According to r²SCAN+SOC, SrPbP [P4/nmm] (at 1.5 GPa) has a density of states N(E) averaged over approximately EF ± 0.2 eV of 0.279 states/eV per atom.
At the PET-OMAD-S (machine-learned potential) level, Cd2HgSTe2 [Cm, No. 8] (remark: without LO-TO splitting) shows a maximum zone-center phonon frequency (no LO-TO splitting) of 256 cm^-1.
At the PBEsol level, AgCd2TlSe4 [I-42m] shows a volume per atom of 28 A^3/atom.
According to PET-MAD-S 1.6 (machine-learned potential), Sn2Si5C [Cmm2, No. 35] has a Voigt–Reuss–Hill shear modulus of 47.56 GPa, a VRH-averaged elastic modulus E of 120.8 GPa, a νH of 0.270, a Vickers hardness predicted by an empirical model of 7.181 GPa, a speed of sound (longitudinal, polycrystalline) of 6.162 km s⁻¹ and a vt (polycrystal) of 3.457 km s⁻¹.
At the r2SCAN level, hexagonal Mn3Ge ((0001)-plane biaxial strain: +1.6%) shows a net magnetization of 2.7 Bohr magnetons per atom. Experiment gives unstrained Mn3Ge (D0_22, I4/mmm) a saturation moment per atom of 0.23 μB (298 K, composition Mn3.4Ge).
According to mBJ, Pb3CdTe4 [C2/m] has an electron effective mass m* of 0.19 m0.
According to LDA, Zn3CdSe4 [P-4m2, No. 115] has a volume per atom of 23 A^3/atom.
According to HISS, HgCdS2 [R3m, No. 160] has a theoretical band gap of 1.5 eV.
According to WC, Sr2SiO4 [I4/mmm] has a theoretical band gap of 4.1 eV.
According to MACE-MPA-0 (machine-learned potential), AlGa2P2As [P-3m1, No. 164] (under 1.5 GPa) has a volume per atom of 17 A^3/atom.
According to LDA, MgCdSSe [P3m1] has a theoretical direct gap Eg,dir of 1.346 eV.
At the PET-OMAD-S (machine-learned potential) level, GaCdSbTe [R3m, No. 160] (remark: without LO-TO splitting) shows a maximum zone-center phonon frequency (no LO-TO splitting) of 204 cm^-1.
According to HISS+SOC, Zn2SnTe2Se2 [P2] has a volume per atom of 29 A^3/atom.
At the PBEsol level, SnRh2Y [I4/mmm, No. 139] ([110]–[001] shear strain: +3%) shows a density of states N(E) averaged over approximately EF ± 0.2 eV of 0.378 states/eV per atom, a ⟨vF⟩ of 5.527 10⁵ m/s, a total energy per atom referenced to zero strain of 3.521 meV per atom and a shear stress τ of 2.111 GPa.
According to r2SCAN, Hf4SbAs3Bi4 [I4mm, No. 107] has a formation energy from the elements of -0.2 eV per atom.
At the r2SCAN level, W5Mo3 [I-4m2, No. 119] shows a density of states N(E) averaged over approximately EF ± 0.2 eV of 0.465 states/eV per atom.